First-principles data

Q: What does RPBE give for W at the Σ5 (310)[001] symmetric tilt grain boundary in fcc Cu (one solute atom per 0.81 nm²) (remark: only its sign in r2SCAN was checked against measurements)?
A: The Rice-Wang change in the work of separation per solute atom (negative if embrittling) (solute left where the cleavage finds it) is 1.54 eV.

Q: What does DFT-r2SCAN give for Cl at the Ir/β-Si$_{3}$N$_{4}$ coincidence phase boundary, (111) plane of Ir against (0001) plane of β-Si$_{3}$N$_{4}$ (one solute atom per 1.60 nm², matched at 25:3 surface cells, rotated by 30°, Si3N4 strained by 3.2% and 3.2%) (remark: this method missed its lab check; an idealized interface, with no sites tried inside the Si3N4; may not be fully relaxed; includes a transfer of charge that parted faces wouldn't have)?
A: The Rice-Wang change in the work of separation per solute atom (negative if embrittling) (solute on the Si3N4 fracture surface) is -2.32 eV and the change in the work of separation per area (solute on the Si3N4 fracture surface) is -0.23 J/m².